Simulation summary

formula  symmetry  lab value  method  remark  result
LaPr4Ga  P-3m1  -  r2SCAN  4f moments left out  maximum local moment m_max 0.11 μB; magnetic polarization J 0.00 T; absolute DOS spin polarization at E_F 0.00 %; energy of the lowest non-ferromagnetic order relative to the ferromagnetic state -32 meV per magnetic atom
paramontroseite vanadium(IV) oxide  Pnma  -  r2SCAN+U  -  maximum local moment m_max 0.88 μB; magnetic polarization J 0.36 T; absolute DOS spin polarization at E_F 100 %; energy of the lowest non-ferromagnetic order relative to the ferromagnetic state 10 meV per magnetic atom
CsCo2As2  P-3m1  -  r2SCAN  -  maximum local moment m_max 1.47 μB; magnetic polarization J 0.00 T; absolute DOS spin polarization at E_F 0.00 %; energy of the lowest non-ferromagnetic order relative to the ferromagnetic state -46 meV per magnetic atom
CrF2 (chromous fluoride)  P42/mnm  CrF2 (distorted rutile, P21/c): ordered moment = 4 μB (for Cr)  HSE06  -  maximum local moment m_max 3.15 μB; magnetic polarization J 0.00 T; energy of the lowest non-ferromagnetic order relative to the ferromagnetic state -9 meV per magnetic atom